CAM-B3LYP predicts that BaSr2MgSi2O8 (P-3m1, #164) has an atomic volume of 13.2 Å³/atom.
GGA-PBEsol predicts that InAl2P2Sb (P3m1, #156) has a Debye temperature from elastic constants of 292.1 K.
r2SCAN meta-GGA predicts that cesium hydrogen sulfide (CsHS) (I4mm, #107) has an atomic volume of 33.8 Å³/atom.
MN12-SX gives NaTlSeTe (I2_12_12_1, #24) a calculated electronic band gap of 1.37 eV.
HSE06 hybrid DFT gives Nb4Co3Ir5 (P2/m) (remark: doubtful) an atomic volume of 14.9 Å³/atom.
r²SCAN+D4 gives ordered Mg0.25Cd0.25Zn0.5Te (P-42m, #111) a ⟨ε_∞⟩ of 6.945 and a static refractive index n(0) averaged over directions of 2.635.
rMS-RPBEl predicts that ordered Cs0.5Rb0.5PbI3 (Pmn2_1, #31) has a calculated min. direct gap of 2.880 eV.
r2SCAN meta-GGA predicts that NbTi3C2N2 (I4/mmm, #139) has a basal-plane resistivity due to electron-phonon scattering at 300 K of 21.27 μΩ·cm, a phonon-induced electrical resistivity in the c direction at 300 K of 33.90 μΩ·cm, an EPC constant λ of 0.697 and an electron mean free path at 300 K of 4.005 nm.
r²SCAN+SOC predicts that Zr4TiZn (P4/mmm, #123) has an atomic volume of 20.7 Å³/atom.
PET-OMAD-S (machine-learned potential) predicts that ordered HgSe0.25Te0.75 (I-42m, #121) has a C44 of 18.65 GPa, a Hill-averaged Poisson ratio of 0.372, a polycrystalline longitudinal sound velocity of 2.714 km s⁻¹, an aggregate shear-wave velocity V_S of 1.227 km s⁻¹ and a Debye temperature from elastic constants of 128.2 K.
HSE06 hybrid DFT predicts that BaSrPtSi (R3m) (on the lattice of BaSrPtGe) has a calculated electronic band gap of 0.00 eV.
SevenNet-0 (machine-learned potential) predicts that Na2ScBO4 (I-4) has an atomic volume of 12.2 Å³/atom.
HSE06 hybrid DFT predicts that Na2GeBr2Cl2 (Cmmm, #65) has a mean separation ⟨d⟩ between chlorine and its 4 closest neighbors of 2.811 angstrom.
GGA-PBEsol predicts that NbTaAl (Imma, #74) (constrained to the NbWAl lattice) has a density of states within about 0.2 eV of the Fermi energy of 0.726 states/eV per atom.
r2SCAN meta-GGA predicts that Sr2O5I (C2) has an atomic volume of 18.3 Å³/atom.
GW (G0W0@r²SCAN) gives KSePS (Cc, #9) (constrained to the KSeAsS lattice) a calculated electronic band gap of 3.06 eV.